Relaxed structures from a DFT study of Be on Ga's site at the threading screw (c-type) dislocation in GaN (P63mc)

They can include metastable forms and reference structures, such as a clean host or a free molecule. Learned potentials proposed many of the starting structures, and made any amorphous part.

The defect in the dipole's cell (BeGa335N336, net moment 1 μB), relaxed in r2SCAN:
672
Lattice="17.5781 -19.2567 2.5678 20.6375 19.2567 -2.5087 0 0 10.3674" pbc="T T T"
N 15.378 13.313 -1.39
N 16.964 10.544 -1.339
N 23.314 10.559 -1.304
N 24.897 13.322 -1.29
N 20.137 10.557 -1.243
N 18.543 13.321 -1.183
N 21.721 13.324 -1.157
N 23.294 16.09 -0.985
Ga 13.75 8.707 -0.921
Ga 26.529 8.712 -0.891
N 20.116 16.086 -0.936
Ga 15.345 11.465 -0.801
Ga 15.344 5.956 -0.662
Ga 24.928 5.979 -0.685
Ga 16.94 8.711 -0.686
Ga 23.332 8.723 -0.67
Ga 24.929 11.468 -0.732
Ga 20.135 8.721 -0.6
Ga 18.535 11.467 -0.617
Ga 21.732 11.47 -0.596
Ga 16.932 14.218 -0.563
Ga 18.54 5.968 -0.514
Ga 21.734 5.978 -0.519
Ga 20.127 14.214 -0.453
Ga 23.323 14.218 -0.506
Ga 23.329 3.241 -0.357
Ga 16.952 3.216 -0.332
Ga 20.143 3.227 -0.286
N 4.254 3.241 -0.248
Ga 18.518 16.957 -0.221
Ga 21.706 16.963 -0.215
Ga 12.196 0.462 0.017
Ga 15.382 0.468 -0.013
Ga 18.565 0.472 -0.004
Ga 21.74 0.484 0.001
N 32.831 3.214 0.022
N 7.498 3.232 0.057
N 9.264 0.388 0.233
Ga 2.639 2.288 0.238
Ga 23.382 -2.264 0.366
Ga 5.832 2.287 0.354
Ga 34.474 2.261 0.409
N 28.275 -3.155 0.465
Ga 13.822 -2.286 0.477
N 31.234 5.949 0.484
N 9.054 5.955 0.498
Ga 26.573 -2.253 0.593
N 29.605 3.176 0.635
Ga 31.287 2.221 0.661
N 10.621 8.711 0.69
N 29.658 8.718 0.735
Ga 24.98 -5.016 0.77
N 8.948 -3.152 0.775
N 10.74 3.218 0.804
N 7.43 -5.934 0.919
Ga 12.241 -5.029 0.905
Ga 10.633 -2.247 0.936
Ga 9.053 2.386 0.87
Ga 7.397 5.034 0.87
Ga 32.879 5.006 0.866
N 28.078 5.942 0.928
N 12.222 5.951 0.968
N 13.793 8.706 1.035
Ga 10.649 -7.78 1.14
Ga 26.571 -7.775 1.07
N 31.382 -3.153 1.142
Ga 8.988 7.784 1.144
N 26.492 8.718 1.065
Ga 28.157 -4.991 1.169
N 15.39 11.454 1.153
N 24.903 11.489 1.223
N 5.815 -3.169 1.318
N 26.509 3.161 1.325
Ga 29.723 4.986 1.314
N 15.371 5.927 1.295
N 24.909 5.948 1.27
N 16.963 8.697 1.269
N 23.317 8.718 1.284
N 18.552 11.474 1.338
Ga 29.741 -7.779 1.44
Ga 9.063 -4.991 1.362
N 13.8 3.141 1.434
Ga 10.584 5.028 1.386
N 18.551 5.939 1.441
N 21.731 5.948 1.436
N 20.138 8.711 1.354
N 21.727 11.48 1.358
N 16.973 14.241 1.392
N 23.31 14.25 1.449
Ga 7.479 -7.781 1.497
N 34.517 -3.161 1.534
Ga 29.745 -2.197 1.523
Ga 12.164 7.793 1.532
Ga 28.121 7.783 1.542
N 20.137 14.239 1.501
N 16.97 3.17 1.625
N 23.335 3.181 1.6
Ga 13.757 10.545 1.643
Ga 31.328 -5.019 1.678
N 7.164 -0.374 1.664
N 28.261 0.348 1.678
N 20.152 3.182 1.67
Ga 26.526 10.554 1.714
N 18.544 16.996 1.732
N 21.713 17.001 1.74
Ga 5.878 -5.037 1.785
N 4.167 -0.393 1.81
Ga 28.151 2.289 1.825
Ga 26.536 5.044 1.804
Ga 15.346 7.79 1.836
Ga 24.933 7.803 1.842
Ga 15.366 13.27 1.842
Ga 7.397 -2.256 1.89
N 1.026 -0.411 1.865
N 32.878 -0.371 1.894
N 36.069 -0.412 1.947
N 15.41 0.397 1.943
N 24.972 0.408 1.925
Ga 13.751 5.032 1.864
Ga 16.948 10.537 1.892
Ga 23.334 10.557 1.925
Ga 24.93 13.312 1.938
N 29.56 -0.285 2.019
N 12.25 0.292 1.972
N 18.584 0.42 1.952
N 21.769 0.426 1.957
Ga 18.543 7.797 1.993
Ga 21.738 7.806 1.996
Ga 20.138 10.552 1.988
Ga 18.537 13.298 2.047
Ga 12.229 2.221 2.051
Ga 16.948 5.046 2.092
Ga 23.339 5.058 2.073
Ga 21.732 13.303 2.072
Ga 4.25 -2.283 2.192
Ga 32.904 -2.286 2.175
N 2.625 2.35 2.194
Ga 20.144 5.054 2.155
Ga 23.322 16.055 2.242
N 15.41 -16.028 2.324
N 18.618 -16.022 2.259
N 17.012 -2.337 2.271
N 20.203 -2.326 2.251
N 23.407 -2.325 2.325
Ga 8.806 0.344 2.307
Ga 15.379 2.29 2.312
Ga 24.944 2.31 2.26
N 5.809 2.38 2.304
Ga 20.125 16.044 2.292
N 13.834 -2.362 2.429
Ga 18.561 2.302 2.389
Ga 21.75 2.31 2.383
N 34.449 2.334 2.371
N 17.006 -13.29 2.509
N 20.216 -13.284 2.512
N 18.61 -5.072 2.478
N 21.808 -5.064 2.523
N 18.609 -10.55 2.606
N 17.008 -7.816 2.627
N 20.211 -7.808 2.611
N 15.415 -5.083 2.58
N 26.641 -2.358 2.566
Ga 2.604 0.461 2.596
Ga 5.719 0.473 2.586
N 13.793 -13.298 2.662
N 23.428 -13.287 2.689
N 15.403 -10.558 2.686
N 21.817 -10.545 2.68
N 23.412 -7.801 2.747
N 25.006 -5.054 2.725
Ga 13.843 -0.46 2.748
Ga 17.001 -0.453 2.692
Ga 20.176 -0.445 2.691
Ga 23.363 -0.435 2.71
Ga 26.562 -0.446 2.706
Ga 34.481 0.435 2.723
Ga 31.373 0.529 2.728
Ga 37.659 0.451 2.683
N 31.241 2.399 2.66
Ga 17.026 -16.974 2.816
N 13.81 -7.822 2.794
N 8.967 2.272 2.826
N 7.426 5.063 2.824
N 32.851 5.059 2.824
N 12.199 -10.549 2.912
N 25.018 -10.548 2.91
N 12.229 -5.096 2.858
N 10.678 -2.424 2.896
N 26.601 -7.797 3.026
Ga 18.611 -3.203 2.969
Ga 21.796 -3.191 3.001
Ga 4.207 3.213 2.978
Ga 15.423 -14.229 3.136
Ga 18.612 -14.221 3.065
Ga 21.797 -14.219 3.147
N 10.608 -7.78 3.098
N 28.199 -5.068 3.126
Ga 15.44 -3.213 3.061
Ga 10.716 -0.537 3.105
N 9.034 7.773 3.103
Ga 17.018 -11.473 3.24
Ga 20.204 -11.466 3.239
Ga 17.024 -5.964 3.199
Ga 20.205 -5.953 3.174
Ga 24.992 -3.171 3.17
Ga 15.428 -8.726 3.341
Ga 18.613 -8.714 3.253
Ga 21.796 -8.707 3.317
Ga 23.387 -5.943 3.3
N 9.009 -4.997 3.323
Ga 7.38 3.182 3.269
Ga 32.875 3.18 3.264
N 10.629 4.976 3.349
N 29.639 4.997 3.283
Ga 13.828 -11.479 3.392
Ga 23.387 -11.466 3.398
N 29.787 -7.79 3.397
Ga 13.85 -5.98 3.38
Ga 12.3 -3.245 3.361
Ga 24.975 -8.709 3.53
N 7.435 -7.763 3.455
N 29.92 -2.489 3.47
N 12.206 7.76 3.49
N 28.072 7.777 3.5
Ga 12.237 -8.715 3.57
Ga 26.556 -5.951 3.592
N 31.415 -5.073 3.63
N 13.79 10.541 3.599
Ga 10.651 -11.484 3.684
Ga 10.654 -5.942 3.725
N 5.846 -4.986 3.744
Ga 28.183 -3.244 3.684
Ga 8.982 5.931 3.722
Ga 31.29 5.927 3.705
N 26.489 10.554 3.67
N 7.429 -2.175 3.849
N 27.963 2.258 3.786
N 13.796 4.991 3.822
N 26.461 5.037 3.76
N 15.376 7.773 3.792
N 24.896 7.799 3.797
N 16.961 10.549 3.845
N 15.37 13.324 3.796
Ga 9.064 -8.707 3.901
Ga 28.152 -8.707 3.862
Ga 29.666 3.174 3.916
N 18.55 7.788 3.947
N 21.722 7.799 3.949
Ga 10.574 8.708 3.917
N 20.133 10.561 3.941
N 23.312 10.562 3.88
N 24.896 13.323 3.894
Ga 29.75 -5.959 4.026
Ga 9.078 -3.171 3.98
N 12.242 2.179 3.996
Ga 10.566 3.142 3.996
N 16.964 5.017 4.047
N 23.302 5.04 4.027
Ga 29.704 8.705 3.963
N 18.533 13.333 4.002
N 21.718 13.327 4.027
Ga 7.478 -5.938 4.146
N 4.255 -2.235 4.148
N 32.979 -2.244 4.127
Ga 29.694 -0.713 4.101
N 20.136 5.032 4.108
N 24.865 2.281 4.212
Ga 12.155 5.939 4.194
Ga 28.116 5.951 4.155
N 20.109 16.09 4.249
N 23.291 16.091 4.199
N 15.38 2.249 4.266
N 18.553 2.268 4.343
N 21.72 2.277 4.336
Ga 13.75 8.71 4.263
Ga 26.526 8.716 4.293
Ga 31.389 -3.29 4.399
Ga 15.342 11.472 4.383
Ga 5.896 -3.18 4.542
N 2.645 0.5 4.549
N 5.849 0.535 4.519
Ga 15.342 5.957 4.521
Ga 24.921 5.984 4.499
Ga 16.938 8.715 4.498
Ga 23.33 8.726 4.513
Ga 24.927 11.47 4.451
N 16.97 -0.491 4.647
N 20.145 -0.483 4.644
N 37.67 0.49 4.637
Ga 26.497 3.254 4.55
Ga 20.132 8.725 4.583
Ga 18.53 11.475 4.566
Ga 21.73 11.472 4.588
Ga 16.92 14.242 4.618
N 13.773 -0.51 4.704
N 23.291 -0.48 4.662
N 26.353 -0.494 4.659
N 31.261 0.377 4.693
N 34.478 0.475 4.68
Ga 13.741 3.204 4.656
Ga 18.538 5.97 4.67
Ga 21.729 5.981 4.665
Ga 20.123 14.218 4.731
Ga 23.321 14.219 4.678
N 17.012 -16.919 4.773
Ga 34.51 -3.21 4.766
Ga 27.951 0.512 4.833
Ga 23.317 3.245 4.825
N 18.593 -3.229 4.925
Ga 7.506 -0.406 4.902
N 4.252 3.241 4.935
Ga 16.949 3.218 4.851
Ga 20.137 3.229 4.897
N 18.608 -14.176 5.019
N 15.388 -3.236 5.018
N 21.794 -3.224 4.958
Ga 4.259 -0.451 5.044
Ga 18.509 16.966 4.96
Ga 21.703 16.965 4.968
N 15.408 -14.186 5.091
N 21.805 -14.166 5.101
N 20.208 -5.965 5.129
N 25 -3.22 5.129
Ga 1.057 -0.462 5.093
N 10.463 -0.407 5.086
Ga 24.852 0.516 5.146
N 17.007 -11.446 5.193
N 20.21 -11.438 5.192
N 18.609 -8.706 5.207
N 17.002 -5.971 5.153
Ga 32.867 -0.473 5.176
Ga 36.081 -0.473 5.168
Ga 12.195 0.462 5.201
Ga 15.379 0.468 5.17
Ga 18.558 0.472 5.18
Ga 21.721 0.485 5.183
N 7.497 3.233 5.241
N 32.784 3.166 5.223
N 13.804 -11.454 5.347
N 15.403 -8.712 5.295
N 21.815 -8.704 5.271
N 13.793 -5.97 5.337
N 23.415 -5.963 5.256
N 12.164 -3.211 5.325
N 23.413 -11.446 5.353
N 9.263 0.388 5.416
Ga 2.637 2.288 5.421
Ga 15.42 -16.065 5.547
Ga 18.607 -16.051 5.487
N 12.197 -8.713 5.527
N 25.017 -8.714 5.487
Ga 17.001 -2.285 5.5
Ga 20.185 -2.279 5.478
Ga 23.368 -2.264 5.549
Ga 5.831 2.287 5.538
N 10.607 -11.48 5.641
N 26.615 -5.956 5.553
N 28.216 -3.184 5.637
Ga 34.458 2.26 5.596
Ga 17.014 -13.306 5.738
Ga 20.197 -13.296 5.741
N 10.589 -5.944 5.684
Ga 18.606 -5.037 5.707
Ga 13.821 -2.286 5.661
N 31.226 5.943 5.663
N 9.054 5.957 5.682
Ga 18.608 -10.547 5.836
N 28.2 -8.718 5.82
Ga 20.202 -7.789 5.841
Ga 15.422 -5.043 5.81
Ga 21.792 -5.03 5.752
Ga 26.542 -2.239 5.768
Ga 13.833 -13.313 5.891
Ga 23.38 -13.299 5.915
Ga 15.422 -10.555 5.916
Ga 21.794 -10.542 5.91
N 9.02 -8.712 5.857
Ga 17.016 -7.796 5.858
Ga 31.258 2.109 5.943
N 29.603 3.148 5.872
N 10.621 8.715 5.874
N 29.658 8.715 5.92
Ga 13.83 -7.799 6.024
Ga 23.389 -7.785 5.976
N 29.789 -5.937 5.984
Ga 24.973 -5.018 5.952
N 8.947 -3.152 5.959
N 10.739 3.219 5.987
Ga 32.863 4.983 6.039
Ga 12.237 -10.558 6.139
Ga 24.98 -10.55 6.139
N 7.43 -5.934 6.103
Ga 12.241 -5.029 6.089
Ga 10.632 -2.247 6.12
Ga 9.052 2.387 6.053
Ga 7.397 5.035 6.053
N 28.074 5.939 6.112
N 12.222 5.953 6.151
N 13.792 8.711 6.219
N 26.492 8.718 6.25
Ga 10.649 -7.78 6.324
Ga 26.566 -7.779 6.256
N 31.36 -3.127 6.332
Ga 8.989 7.786 6.328
N 15.386 11.463 6.337
Ga 28.139 -4.998 6.359
N 24.903 11.489 6.407
Ga 9.062 -4.991 6.545
N 5.814 -3.169 6.502
N 26.479 3.173 6.506
Ga 29.72 4.984 6.502
N 15.37 5.929 6.478
N 24.903 5.952 6.454
N 16.961 8.7 6.452
N 20.137 8.712 6.537
N 23.315 8.719 6.468
N 18.551 11.474 6.52
N 21.726 11.481 6.541
Ga 29.739 -7.775 6.623
N 13.798 3.142 6.618
Ga 10.584 5.029 6.57
N 18.548 5.941 6.625
N 21.727 5.951 6.62
N 16.975 14.239 6.571
N 23.311 14.249 6.633
Ga 7.479 -7.78 6.681
N 34.487 -3.127 6.725
Ga 29.687 -2.214 6.669
Ga 12.164 7.795 6.716
Ga 28.12 7.782 6.727
N 20.138 14.239 6.684
N 7.164 -0.375 6.848
N 28.119 0.357 6.822
N 16.968 3.171 6.809
N 23.321 3.187 6.783
Ga 13.755 10.55 6.826
Ga 31.321 -5.003 6.865
N 20.146 3.184 6.853
Ga 26.526 10.554 6.898
N 18.551 16.998 6.914
N 21.716 17.001 6.923
Ga 5.877 -5.037 6.969
N 1.027 -0.409 7.048
N 4.167 -0.393 6.994
Ga 28.109 2.304 7.014
Ga 13.75 5.033 7.048
Ga 26.528 5.051 6.991
Ga 15.345 7.792 7.019
Ga 24.931 7.806 7.027
Ga 15.36 13.281 7.024
Ga 7.396 -2.256 7.074
N 36.072 -0.403 7.125
N 15.408 0.397 7.127
N 18.578 0.421 7.136
N 21.754 0.429 7.141
N 24.931 0.422 7.112
Ga 16.945 10.541 7.074
Ga 23.334 10.558 7.109
Ga 24.931 13.312 7.121
N 29.301 -0.288 7.159
N 32.807 -0.252 7.17
N 12.248 0.292 7.156
Ga 12.229 2.221 7.234
Ga 18.541 7.799 7.177
Ga 21.736 7.808 7.18
Ga 20.137 10.552 7.171
Ga 18.538 13.295 7.228
Ga 16.947 5.047 7.276
Ga 20.141 5.056 7.339
Ga 23.334 5.062 7.258
Ga 21.733 13.302 7.256
N 18.614 -16.024 7.442
Ga 4.249 -2.282 7.375
N 20.2 -2.326 7.435
Ga 32.877 -2.195 7.37
Ga 24.927 2.321 7.448
N 2.627 2.351 7.377
Ga 23.324 16.054 7.426
N 15.399 -16.035 7.504
N 17.01 -2.337 7.455
N 23.401 -2.322 7.509
Ga 8.806 0.344 7.49
Ga 15.377 2.291 7.496
N 5.81 2.379 7.487
Ga 20.129 16.044 7.475
N 13.833 -2.363 7.613
Ga 18.558 2.303 7.573
Ga 21.742 2.313 7.567
N 34.471 2.358 7.553
N 17.002 -13.293 7.692
N 20.215 -13.284 7.696
N 18.609 -5.073 7.662
N 21.808 -5.064 7.707
N 26.627 -2.332 7.748
N 13.784 -13.31 7.848
N 18.608 -10.551 7.789
N 17.007 -7.818 7.811
N 20.211 -7.808 7.795
N 15.414 -5.084 7.763
Ga 2.605 0.461 7.78
Ga 5.72 0.473 7.77
N 23.428 -13.286 7.873
N 15.399 -10.562 7.87
N 21.817 -10.545 7.864
N 23.414 -7.799 7.931
N 25.007 -5.049 7.908
Ga 13.841 -0.46 7.932
Ga 16.998 -0.453 7.877
Ga 20.168 -0.445 7.876
Ga 23.339 -0.433 7.896
Ga 26.483 -0.438 7.914
Ga 34.494 0.456 7.901
Ga 37.662 0.455 7.866
N 31.296 2.286 7.88
Ga 17.019 -16.975 7.999
N 13.809 -7.824 7.978
N 12.229 -5.096 8.041
N 8.968 2.272 8.009
N 7.426 5.063 8.007
N 32.85 5.072 7.995
N 12.197 -10.552 8.096
N 25.019 -10.543 8.095
N 10.678 -2.424 8.08
Ga 18.61 -14.222 8.248
N 26.606 -7.781 8.213
Ga 15.439 -3.214 8.245
Ga 18.609 -3.203 8.153
Ga 21.794 -3.192 8.185
Be 31.779 0.768 8.191
Ga 4.208 3.213 8.162
Ga 15.418 -14.234 8.32
Ga 21.797 -14.219 8.331
N 10.608 -7.781 8.281
N 28.207 -5.019 8.321
Ga 10.715 -0.537 8.289
N 9.035 7.773 8.286
Ga 17.016 -11.476 8.423
Ga 20.203 -11.466 8.423
Ga 18.612 -8.715 8.437
Ga 17.023 -5.966 8.382
Ga 20.205 -5.953 8.358
Ga 24.992 -3.17 8.351
Ga 32.888 3.201 8.422
Ga 15.427 -8.729 8.524
Ga 21.797 -8.706 8.501
Ga 23.389 -5.941 8.483
N 9.01 -4.998 8.507
Ga 12.299 -3.246 8.544
Ga 7.381 3.182 8.453
N 10.63 4.976 8.532
N 29.653 4.992 8.46
Ga 13.824 -11.487 8.575
Ga 23.388 -11.463 8.582
N 7.435 -7.764 8.639
N 29.785 -7.779 8.58
Ga 13.85 -5.982 8.564
N 29.937 -2.368 8.637
Ga 24.979 -8.702 8.714
N 12.206 7.76 8.674
N 28.076 7.771 8.684
Ga 12.237 -8.718 8.754
Ga 26.566 -5.93 8.777
N 31.406 -5.046 8.815
N 13.792 10.538 8.783
Ga 10.65 -11.489 8.867
Ga 10.654 -5.943 8.908
N 5.846 -4.986 8.928
Ga 28.217 -3.177 8.875
N 26.47 5.031 8.946
Ga 8.982 5.931 8.906
Ga 31.294 5.929 8.891
N 26.491 10.551 8.854
Ga 28.153 -8.701 9.046
N 7.429 -2.175 9.032
N 27.985 2.245 8.956
Ga 29.703 3.146 9.037
N 13.797 4.99 9.005
N 15.377 7.771 8.975
N 24.899 7.795 8.981
Ga 9.064 -8.709 9.084
Ga 29.883 -0.516 9.125
N 18.552 7.785 9.13
N 21.725 7.796 9.133
Ga 10.575 8.707 9.101
Ga 29.705 8.705 9.146
Ga 29.749 -5.947 9.208
Ga 9.079 -3.171 9.163
N 12.243 2.179 9.179
Ga 10.567 3.142 9.18
N 16.966 5.016 9.23
N 23.308 5.037 9.211
Ga 7.479 -5.939 9.33
N 32.996 -2.251 9.309
N 4.257 -2.236 9.331
N 20.139 5.03 9.292
Ga 28.127 5.941 9.338
N 15.382 2.249 9.45
N 24.884 2.28 9.4
Ga 12.155 5.938 9.378
N 18.558 2.267 9.527
N 21.729 2.276 9.521
Ga 31.377 -3.257 9.57
Ga 5.897 -3.181 9.726
N 2.65 0.501 9.732
N 5.851 0.535 9.702
Ga 26.526 3.241 9.734
N 16.975 -0.491 9.831
N 20.158 -0.481 9.83
N 23.324 -0.477 9.849
N 31.416 0.479 9.779
N 37.683 0.492 9.82
Ga 13.742 3.203 9.84
Ga 34.524 -3.223 9.943
N 13.775 -0.51 9.888
N 26.442 -0.473 9.866
N 34.518 0.488 9.859
N 17.018 -16.915 9.956
N 18.597 -3.227 10.109
N 21.804 -3.221 10.142
Ga 7.507 -0.406 10.086
Ga 28.063 0.501 10.062
N 18.61 -14.174 10.203
N 15.39 -3.235 10.201
Ga 4.262 -0.451 10.227
N 15.413 -14.178 10.275
N 21.807 -14.165 10.285
N 17.004 -5.97 10.337
N 20.211 -5.963 10.313
N 25.02 -3.213 10.313
Ga 1.064 -0.462 10.277
Ga 32.922 -0.51 10.293
N 10.464 -0.407 10.269
Ga 24.896 0.515 10.335
N 17.009 -11.442 10.377
N 20.212 -11.437 10.376
N 18.61 -8.704 10.39
N 23.42 -5.96 10.44
Ga 36.1 -0.473 10.355
N 13.805 -11.451 10.53
N 23.415 -11.445 10.537
N 15.404 -8.71 10.478
N 21.817 -8.702 10.455
N 13.794 -5.969 10.521
N 12.165 -3.211 10.508
Ga 15.434 -16.054 10.735
Ga 18.611 -16.049 10.671
N 12.198 -8.712 10.71
N 25.02 -8.71 10.671
N 26.626 -5.946 10.736
Ga 17.004 -2.285 10.684
Ga 20.192 -2.279 10.662
N 10.609 -11.479 10.825
Ga 17.018 -13.301 10.922
Ga 20.199 -13.294 10.925
N 10.59 -5.943 10.868
Ga 18.608 -5.036 10.891
Ga 21.796 -5.028 10.936
Ga 18.609 -10.544 11.019
N 9.021 -8.712 11.041
N 28.202 -8.719 11.003
Ga 17.017 -7.795 11.041
Ga 20.204 -7.787 11.025
Ga 15.423 -5.042 10.993
Ga 13.835 -13.309 11.071
Ga 23.381 -13.299 11.099
Ga 15.423 -10.552 11.099
Ga 21.796 -10.541 11.093
Ga 13.831 -7.798 11.207
Ga 23.391 -7.783 11.16
N 29.797 -5.944 11.165
Ga 12.238 -10.556 11.323
Ga 24.982 -10.548 11.322
